{"compound": "w-Ga₀.₇₅Sc₀.₂₅N with 12.5% O on the anion sublattice and 4.17% compensating vacancies on the cation sublattice", "system": "stress-free, one Ga₃₄Sc₁₂N₄₂O₆ SQS, most favourable unconstrained ferroelectric reversal path identified in a cell of 48 f.u.", "method": "HSE06 on r²SCAN+rVV10 geometries", "calculated Eg (at the transition state) [eV]": 3.41}
{"compound": "surface-hydroxylated m-HfO₂(1̄11) (2.3 OH_t and 2.3 OH_br per nm²)", "system": "C atom (bonded to 2 H and 2 C; one of 2 alike) of intact adsorbed BuOH, coverage = 0.76/nm2", "method": "r²SCAN on r²SCAN+rVV10 geometries", "Bader charge on C in the ground state [e]": 0.06, "Bader charge of C with the core hole (hole charge included) [e]": -1.06, "Bader electron gain ΔN of the adsorbate in response to core ionization (overestimates the transferred charge)": 0.10}
{"compound": "TiN(111) with a mixed O/OH termination (O:OH = 2:1) filling all sites of the next N layer", "system": "F atom (in HF, which has no bond to the surface; bonded to H; donating an H bond to O) of reacted hexafluorobutadiene (split into C4HF5 (with H from the slab, with no bond to the surface) and HF (with H from the slab, with no bond to the surface)), coverage = 1.08/nm2", "method": "r²SCAN ΔSCF on r²SCAN+rVV10 geometries", "remark": "its lab check passed, but had no case like this; an idealized termination; other products may be lower", "EB(F 1s) (EF = 0, calibrated to one experimental line) [eV]": 685.41}
{"compound": "sphalerite-structure GaN:(Mg,Ta) with 25 at.% Mg and 12.5 at.% Ta relative to all cations", "system": "zero pressure, one Ga₃₀Mg₁₂Ta₆N₄₈ SQS", "method": "r²SCAN+rVV10", "effective coordination number around Ga": 3.8, "mean bond length at Ga sites [Å]": 1.949, "effective coordination number around Ta": 3.9, "mean bond length at Ta sites [Å]": 1.942, "effective coordination number around Mg": 3.9, "mean bond length at Mg sites [Å]": 2.060}
{"compound": "Al₇GaN₈", "space_group": "Cm, #8", "system": "Bi(Ga), chemically ordered alloy, growth conditions giving the lowest formation energy, Δμ(Bi) = 0 eV, Δμ(Ga) = -0.27 eV with respect to elemental Bi and Ga", "method": "r²SCAN with HSE06 band edges", "remark": "an unsure finite-size correction; not checked against measurements", "E_f(q = +2, EF = E_VBM) [eV]": 1.12}
{"compound": "B_Ti defect at a depth of 2.8 Å in Si/Ti-terminated C54-TiSi₂(131)", "system": "off-site relaxation of B, indices for a cell with a < b < c", "method": "rev-vdW-DF2", "remark": "this method missed its lab check on pure metals; a host atom moved far off its site; metastable, as the impurity lies lower away from the site", "formation energy of substitutional B at the Ti site relative to BH₃(g) − 3/2 H₂(g) and Ti(s) [eV]": 2.93}
{"compound": "Ru (0001), bare", "system": "reaction [C5H6O2]H* + Ta(NMe2)5 → [C5H6O2]Ta(NMe2)4* + HNMe2 (Ta(NMe2)5 = pentakis(dimethylamido)tantalum) at a full inhibitor layer of acetylacetone (enol) (bound by Hacac → C5H7O2* + ½ H2; 2.5 per nm²), less one molecule per cell,, in-plane cell area 1.57 nm²", "method": "r²SCAN+rVV10", "q_Bader of the reacting O atom at the transition state [e]": -1.18, "q_Bader of the reacting H atom at the transition state [e]": 0.59, "q_Bader of the reacting Ta atom at the transition state [e]": 2.63, "q_Bader of the reacting N atom at the transition state [e]": -1.22}
{"compound": "a-Si₃N₄", "system": "one He atom, at one supercell's bottleneck, ringed by 4 Si and 4 N atoms and centred 1.85 Å from the nearest atom of the empty host, with a closest He–N contact of 2.02 Å", "method": "transition-state theory on r²SCAN+rVV10", "remark": "not checked against measurements; a learned potential made the glass; uncertain by an order of magnitude or more; a real film may be far more permeable", "log10 of that cell's dilute-gas permeability in mol/(m s Pa) at 25 °C": -57.0, "log10 of that cell's dilute-gas permeability in mol/(m s Pa) at 200 °C": -41.0, "log10 of that cell's dilute-gas permeability in mol/(m s Pa) at 400 °C": -32.9, "log10 of that cell's dilute-gas permeability in mol/(m s Pa) at 900 °C": -24.7}
{"compound": "baddeleyite (ZrO₂)", "system": "In(Zr), charge -1, atom: O with 3 Zr at 2.12 to 2.22 Å and 1 In at 2.40 Å, 2.4 Å from the defect", "method": "r²SCAN ΔSCF", "remark": "such values missed their lab check", "O 1s BE shift referenced to the same crystallographic site in the pristine host [eV]": -0.49, "O 1s BE shift referenced to the mean over O sites in the pristine host [eV]": -0.27, "initial-state component of the oxygen 1s XPS chemical shift, referenced to the same crystallographic site in the defect-free host [eV]": -0.46, "screening contribution to the O 1s binding-energy shift with respect to the corresponding site in the pristine crystal [eV]": -0.03}
{"compound": "amorphous Ga₂O₃", "system": "Ga atom (with a share of the trapped electrons; neighbours O at 1.87, 1.87 and 1.88 Å; nearest metal Ga at 2.36 Å; 4.85 Å from the defect) at an O vacancy holding one H (charge -1; as H on metal; the missing O was bonded to 3 Ga; nearest metals Ga at 1.6 Å, Ga at 1.9 Å, Ga at 2.4 Å, Ga at 3.2 Å and Ga at 3.5 Å)", "method": "r²SCAN ΔSCF", "remark": "not checked against measurements; a learned potential made the glass; metals trap two of the electrons, and in HSE06 such forms are almost never as stable as charge +1; without the cell's charged background, about 0.2 eV higher per unit of positive charge", "Ga 2p chemical shift in binding energy, referenced to the average of all Ga sites in the defect-free film [eV]": -0.62}
{"compound": "dissociation of adsorbed CH₂CCH₂ into adsorbed CH₂CCH and H on Cu(111)", "method": "harmonic transition-state theory on rev-vdW-DF2", "remark": "this method missed its lab check on barriers", "log₁₀ of the forward rate constant kf (s⁻¹) at 200 °C": 3.4, "log₁₀ of the forward rate constant kf (s⁻¹) at 300 °C": 5.1, "log₁₀ of the forward rate constant kf (s⁻¹) at 400 °C": 6.4, "log10(k_rev/s⁻¹) at 300 °C, per site at unit coverages": 5.0, "log10 of the probability of reaction per surface impingement from the gas at 300 °C": -6.6}
{"compound": "wurtzite GaN with Gd on 16.7% of the cation sites", "system": "(0001) film at -1% biaxial strain, one quasi-random Ga40Gd8N48 cell", "method": "r²SCAN+rVV10", "Bader charge of Ga (average) [e]": 1.64, "Bader charge of Gd (average) [e]": 1.90, "Bader charge of N (average) [e]": -1.68}
{"compound": "intermediate in the aqueous cleavage of the Si-Si bond of SiH2(OH)-Si(GeH3)3 (a cluster model of SiGe) by water", "system": "3 further explicit waters, in pure water, direct path with no adduct; at this point: with the bond broken and a new group on the center", "method": "B3LYP-D4/C-PCM", "silicon–silicon separation along the bond to the leaving group [Å]": 4.795}
{"compound": "germanium (100) surface (2×1) whose dimers each carry one hydrogen atom and one OH group, with all the groups on the same side of the row", "system": "Cl atom (in Cl3Hf; bonded to Hf; one of 3 alike) of the adsorbed product of the step O-H* + HfCl4 → O-HfCl3* + HCl, coverage = 0.78/nm2", "method": "r²SCAN on r²SCAN+rVV10 geometries", "remark": "the product may have lower forms", "Bader charge on Cl in the ground state [e]": -0.68, "Bader charge of Cl with the core hole (hole charge included) [e]": 0.02, "Bader electron gain ΔN of the adsorbate in response to core ionization (overestimates the transferred charge)": 0.17, "max–min spread in initial-state Cl 2p3/2 chemical shifts among like atoms [eV]": 0.14}
{"compound": "non-crystalline In-Zn oxide of metal composition In:Zn = 1:1", "system": "O atom (bonded to 3 In at 2.11 to 2.22 Å), pristine, quenched model 4", "method": "r²SCAN with semicore states", "remark": "such values missed their lab check; a learned potential made the glass", "C_Q(¹⁷O) [MHz]": 3.05}
{"compound": "amorphous InGaZnO4", "system": "O atom (bonded to 2 In and 1 Ga; 3.49 Å from the defect) at an O vacancy holding one H (charge -1; as H on metal; the missing O was bonded to 3 In and 1 Ga; nearest metals In at 1.6 Å, In at 1.8 Å, In at 2.2 Å, Zn at 3.5 Å and Ga at 3.6 Å)", "method": "HSE06 on r²SCAN geometries", "remark": "such values missed their lab check; a learned potential made the glass; metals trap two of the electrons, and in HSE06 such forms are almost never as stable as charge +1", "C_Q(¹⁷O) [MHz]": 5.39}
{"compound": "oxygen vacancy near the a-Al₂O₃/a-SiO₂ interface", "system": "within a-Al₂O₃, 1.2 Å beyond interface 2, first shell of 2 Al", "method": "r²SCAN", "remark": "one site in one model; includes a wider rearrangement of the stack; not converged with the cell's size; a lower structure may be missing; the same calculation in HSE06 missed its lab check", "defect level (+2/0) above EV of a-Al₂O₃ [eV]": 1.84}
{"compound": "C₆H₆ on Ru/Si-terminated RuSi(110) (CsCl prototype)", "method": "detailed balance with unit sticking on r²SCAN+rVV10//rev-vdW-DF2", "remark": "the same calculation in rev-vdW-DF2 missed its lab check on binding energies", "log10 of the rate constant for desorption in s⁻¹ at 200 °C": 8.5, "log10 of the rate constant for desorption in s⁻¹ at 300 °C": 9.9, "log10 of the rate constant for desorption in s⁻¹ at 400 °C": 10.8}
{"compound": "zinc-blende GaAs", "space_group": "F-43m", "system": "B on As's site, charge -2, no free-carrier scattering", "method": "r²SCAN + T-matrix and Boltzmann transport", "remark": "this method missed its lab check on dopants that give free carriers; the defect's scattering is probably a little low", "defect concentration for a 10% reduction in lattice thermal conductivity at room temperature [cm⁻³]": 2.4e+19, "defect concentration for a 50% reduction in lattice thermal conductivity at room temperature [cm⁻³]": 4.5e+20}
{"compound": "gas-phase reaction [Sn(OMe)4]2 → 2 Sn(OMe)4", "method": "PBE0-D3(BJ)", "remark": "not checked against measurements", "ΔH_diss(298 K) [kJ/mol]": 137.6, "ΔrS(298 K, 1 bar) [J/(mol K)]": 220}
{"compound": "Cl/GaN(101̄0) (atomic adsorption, surface precovered with one OH per top Ga and one H per top N)", "system": "adsorbate loading of 1.01 per nm²", "method": "RPBE-D3//r²SCAN+rVV10", "remark": "not checked against measurements", "electronic adsorption energy ΔE_ads, exothermic negative [eV]": -0.88, "E(adsorbate/surface) − E(surface) − ½E(Cl₂) [eV]": 0.41}
{"compound": "WSi₂", "space_group": "I4/mmm, #139", "system": "vacancy-mediated migration of Pt, substitutional on the W site, paired with V_W", "method": "r²SCAN", "remark": "not checked against measurements; an upper bound; activation energies built on it missed their lab check", "in-plane migration barrier, (001) plane [eV]": 6.76, "upper limit on the migration energy for diffusion in all three dimensions [eV]": 7.68, "maximum saddle-point energy of the dopant-moving jumps, with the lowest dopant–vacancy pair as zero [eV]": 3.05}
{"compound": "TeEt2 adsorbed on α-cristobalite SiO2(101) with 4.9 single silanols per nm²", "system": "adsorbed as the whole molecule, 0.61 per square nanometre", "method": "rev-vdW-DF2//r²SCAN+rVV10", "remark": "the same calculation in r2SCAN+rVV10 missed its lab check", "electronic adsorption energy ΔE_ads, exothermic negative [eV]": -0.67}
{"compound": "unsupported 6-cation-layer slab model of the rutile (P42/mnm) TiO₂ (101) surface", "system": "2×1 slab, coverage of 7 H₂O per 50 Å² on each face", "method": "one-shot HSE06 on r²SCAN+rVV10 orbitals and geometries", "remark": "not checked against measurements; some molecules are loosely bound and turn easily; sensitive to the arrangement of H; one-shot gaps come out too wide in this compound; the k-mesh can miss a band edge", "electron affinity χ on the side with the higher vacuum level [eV]": 3.65, "EEA on the low-vacuum-level side of the slab [eV]": 3.53, "calculated Eg (counting any surface states) [eV]": 3.98}
{"compound": "wurtzite ZnO", "space_group": "P63mc", "system": "In on Zn's site next to N on O's site, charge 0, atom: N with 3 Zn at 1.93 Å and 1 In at 2.04 Å, part of the defect", "method": "r²SCAN", "ground-state Bader charge of N [e]": -1.48}
{"compound": "transition state for the insertion reaction SnCl₄ + SiF₂ → Sn(SiClF₂)Cl₃ in the gas phase", "system": "S = 0 pathway", "method": "ωB97X-D3(BJ)", "length of the breaking Sn–Cl bond [Å]": 2.41, "Sn–Cl Mayer BO (bond being broken)": 0.73, "r_Sn–Si (forming bond) [Å]": 2.77, "Sn–Si Mayer bond order (forming bond)": 0.58, "r_Si–Cl (forming bond) [Å]": 2.63, "Si–Cl Mayer bond order (forming bond)": 0.41}
{"compound": "aqueous conversion of [Mg(NH2OH)(H2O)5]²⁺ (octahedral, singlet, ligand bound by 1 O on N, protonated at amine N) to [Mg(NH2OH)(H2O)4]²⁺ (trigonal bipyramidal, singlet, ligand bound by 1 O on N, protonated at amine N)", "system": "balanced by liquid water; ligand, in any protonation state: hydroxylamine", "method": "r²SCAN-D4/SMD//B3LYP-D4 with no outer waters", "remark": "not checked against measurements", "standard Gibbs free energy change at 25 °C [kJ/mol]": 16.5}
{"compound": "W (110), bare", "system": "reaction C4H10O3P* + H2O → BuPO3H2 + OH* at a full inhibitor layer of butylphosphonic acid (bound by BuPO3H2 → PC4H10O3* + ½ H2; 5.4 per nm²), 1.48 nm² supercell, gas pressure 10 Pa", "method": "transition-state theory on r²SCAN+rVV10", "remark": "this method missed its lab check on layers' densities and losses; other bonds change too", "common logarithm of the rate coefficient for the reverse process (per second) at 250 °C": 10.5, "Arrhenius-form activation energy for release of the gaseous product from the surface at 250 °C [eV]": 1.33, "log10 of the frequency factor for desorption of the gaseous product in s⁻¹ at 250 °C": 22.8, "log10 of the desorption rate constant of the gaseous product in s⁻¹ at 250 °C": 10.0}
{"compound": "diamond-structure Ge (Fd-3m) in which Ga replaces 0.781% of the atoms (N_Ga = 3.4×10²⁰ cm⁻³)", "system": "neutral dopants in a periodic supercell, undoped r2SCAN lattice parameters", "method": "r²SCAN", "average linear lattice strain if the cell were allowed to relax [%]": 0.001, "linear lattice strain per unit dopant concentration [Å^3]": 0.03}
{"compound": "Al₂Cu", "space_group": "I4/mcm, #140", "system": "(110) facet, outer planes as cut: Al2/Al/Cu2/Al at depths of 0.0/1.4/2.1/2.9 Å, axes: 6.0 × 6.0 × 4.9 Å", "method": "optB88-vdW//rev-vdW-DF2", "remark": "not checked against measurements", "work function [eV]": 4.48}
{"compound": "the gas-phase reaction [LaPh3]2 → 2 LaPh3", "method": "a collision-limit estimate on r²SCAN-D4//PBE0-D3(BJ)", "remark": "not checked against measurements", "log10(k∞,max/s⁻¹) at 200 °C": -4.7, "log10(k∞,max/s⁻¹) at 300 °C": 0.1, "log10(k∞,max/s⁻¹) at 400 °C": 3.4}
{"compound": "reaction Cu(CO)(g) + e⁻ → Cu⁻(g) + CO⁺(g) + e⁻", "method": "ωB97M-V//ωB97X-D3(BJ)", "remark": "not checked against measurements", "0 K thermochemical threshold energy [eV]": 13.45}